Computed values

The (100) surface of TaW (space group C2/m) (11.2 Å film) was studied in EAM (force field), where its surface energy equals 2.7 J/m². Within DFT (PBE), a (110)-oriented surface of rock salt CTi (space group Fm-3m, No. 225) (4.6 Å film) (remark: doubtful: it includes the strain energy of another functional's geometry) is found to have a surface energy of 3.7 J/m². As measured, CTi (Fm-3m) has a mean surface energy of 1.19 J/m² (polycrystal). A (100)-oriented surface of HfMoO₅ (space group Pmn2₁, No. 31) (9.6 Å film) was studied in DFT (PBE) (remark: doubtful: it includes the strain energy of another functional's geometry), where its surface energy equals 0.2 J/m². Within DFT (PBEsol), the (10-10) surface of AgCl (space group P63mc) (7.3 Å film) is found to have a surface energy of 0.1 J/m². Within AM05, a (100)-oriented surface of wurtzite-derived GeMgN₂ (5.5 Å film) (remark: doubtful: it includes the strain energy of another functional's geometry) is found to have a surface energy of 1.7 J/m². Within DFT (r2SCAN), a (110)-oriented surface of cubic CdS (space group F-43m, No. 216) (14.4 Å film) is found to have a surface energy of 0.5 J/m². The (110) surface of HfTi2Fe (space group P4/mmm) (8.4 Å film) was studied in DFT (LDA) (remark: doubtful), where its surface energy equals 2.0 J/m². A (010)-oriented surface of Al₂Ga₂Sr (space group Imm2, No. 44) (8.9 Å film) was studied in DFT (PBE) (remark: doubtful: it includes the strain energy of another functional's geometry), where its surface energy equals 0.8 J/m². Within PET-OMAD-S (machine-learned potential), a (100)-oriented surface of GePt₂Si (space group Pmn2₁, No. 31) (7.3 Å film) is found to have a surface energy of 1.5 J/m². A (100)-oriented surface of HfO₄Zr (space group Pmmn, No. 59) (5.4 Å film) was studied in SevenNet-l3i5 (machine-learned potential), where its surface energy equals 1.6 J/m². A (010)-oriented surface of C₂LaNi (space group Amm2, No. 38) (9.1 Å film) was studied in vdW-DF-cx (remark: doubtful: it includes the strain energy of another functional's geometry), where its surface energy equals 2.1 J/m². Within MACE-MPA-0+D3(BJ) (machine-learned potential), the (100) surface of CaHfO2Te (space group I4mm) (5.7 Å film) is found to have a surface energy of 1.5 J/m².